Computed values

| Compound | Space group | System | Theory | Remark | Result |
|---|---|---|---|---|---|
| Ba3Sn2O7 | Cmmm | +2% biaxial strain in the (001) plane | DFT-r2SCAN | - | lowest q = 0 optical phonon frequency ν_opt (minus sign if imaginary) 33.82 cm⁻¹; relative permittivity εr (electronic contribution, averaged over directions) 4.040; mean long-wavelength refractive index 2.010 |
| MgScInS4 | Imma | - | DFT-PBEsol | - | speed of sound (shear waves, polycrystal) 2.787 km/s; elastic Debye temperature θD 335.3 K |
| tetragonal NbPdAl | I4mm | - | DFT-PBEsol | - | bulk modulus K 181 GPa |
| PdAl2 | Fm-3m | - | MS2 | - | D(E) averaged from about 0.4 eV below to about 0.4 eV above EF 0.403 states/eV per atom |
| tetragonal La2TiNbGe2 | P-4m2 | -1% biaxial strain parallel to (001) | DFT-r2SCAN | - | ε⊥ (normal to the (001) plane) 0.943 % |
| hexagonal TiRhGe | P63/mmc | - | DFT-PBEsol | - | calculated energy gap 0.0 eV |
| tetragonal AgBiF4 | I41/amd | - | DFT-HSE06 | without LO-TO splitting | highest-frequency Γ mode without LO–TO splitting 418 cm⁻¹ |
| monoclinic Sr2IrCd | Cm | - | DFT-HSE06 | - | bulk modulus K 23 GPa |
| trigonal Cs2PbMnBr6 | P-3m1 | - | DFT-r2SCAN | doubtful | hole effective mass (harmonic mean over directions) 2.006 m_e |
| orthorhombic Ca3SeTe2 | Immm | - | PET-MAD-S 1.6 (machine-learned potential) | - | lowest q = 0 optical phonon frequency ν_opt (minus sign if imaginary) 75.28 cm⁻¹ |
| cubic K2SiH6 | Fm-3m | - | DFT (LDA) | - | lowest q = 0 optical phonon frequency ν_opt (minus sign if imaginary) 145.9 cm⁻¹ |
| rhombohedral La2AsTe | R-3m | +0.5% biaxial strain parallel to (11-20) | PET-OMat-S (machine-learned potential) | without LO-TO splitting | highest-frequency Γ mode without LO–TO splitting 166 cm⁻¹ |
| rhombohedral Fe7Pd | R-3m | - | DFT (LDA) | - | D(E) averaged from about 0.2 eV below to about 0.2 eV above EF 1.112 states/eV per atom; spin polarization near the Fermi level -23.50 %; largest atomic spin magnetic moment 2.645 Bohr magnetons |
| PbGe | Cm | - | DFT-HSE06 | - | cell volume per atom 30 A^3/atom |
| Sn3P4 | P-43m | - | DFT-HSE06 | - | calculated energy gap 1.5 eV |
| CsLi2Cl2I | P21/m | - | r²SCAN+D3(BJ)-ATM+SOC | - | calculated energy gap 5.3 eV |
| Zn2SnPbSb4 | I-4 | - | DFT-r2SCAN | - | calculated energy gap 0.0 eV |
| orthorhombic TaWMo2 | Cmmm | - | DFT-PBEsol | - | polycrystalline Poisson's ratio ν (Hill average) 0.307; speed of sound (longitudinal, polycrystalline) 5.454 km/s; speed of sound (shear waves, polycrystal) 2.875 km/s; elastic Debye temperature θD 380.4 K |
| monoclinic ordered Zn0.2Cd0.8S0.2Se0.2Te0.6 | Cm | - | DFT-r2SCAN | - | average distance from the Cd site to its 4 nearest neighbors 2.757 Å |
| monoclinic ordered TiMo0.5W0.5STe3 | Cm | - | rVV10 | - | bulk modulus K 39 GPa |
| ScCu2Sn3 | P6/mmm | on the lattice of ScCu2Al3 | DFT-HSE06 | - | D(E) averaged from about 0.2 eV below to about 0.2 eV above EF 0.342 states/eV per atom |
| orthorhombic RhAl3 | Cmcm | - | PET-OMat-S (machine-learned potential) | - | G_Hill 55.98 GPa; VRH-averaged elastic modulus E 143.8 GPa; energy per atom referenced to the P63/mmc structure 2.92 meV atom⁻¹; polycrystalline Poisson's ratio ν (Hill average) 0.284; speed of sound (longitudinal, polycrystalline) 6.110 km/s; speed of sound (shear waves, polycrystal) 3.355 km/s |
| Zr3MoIr2 | Cmmm | - | DFT-HSE06 | - | elastic Debye temperature θD 343.7 K |
| rhombohedral LiScSnPbO6 | R3 | - | MGGAC | - | conduction-band effective mass 0.45 m_e |